{"compound": "SbS", "space_group": "P-3m1", "method": "HSE06+D3(BJ)", "calculated E_gap [eV]": 0.00}
{"compound": "Sc2Se3 (scandium sesquiselenide)", "space_group": "C2/c", "method": "r²SCAN", "D_calc [g/cm³]": 4.473, "average nearest-neighbor distance [Å]": 2.674, "lattice constant a [Å]": 6.751, "cell parameter along the b axis [Å]": 11.50, "c lattice constant [Å]": 6.642, "conventional unit cell angle β [deg]": 109.8, "experimental value": "Sc2Se3 (Sc2S3 type, orthorhombic, Fddd): density 4.55 g/cm³ (298 K)"}
{"compound": "MoSi2-type Ti2Pd", "system": "ε_biax = -0.75% in the (110) plane", "method": "GGA-PBEsol", "density of states N(E) averaged over approximately EF ± 0.2 eV [states/eV per atom]": 0.606, "average vF [10⁵ m/s]": 4.221, "strain energy [meV per atom]": 1.294, "average in-plane stress (tensile positive) [GPa]": -1.893}
{"compound": "PdNiAgSn", "space_group": "I-4m2", "system": "on the lattice of PdNiCuSn", "method": "HSE", "net spin moment [μB per atom]": 0.03}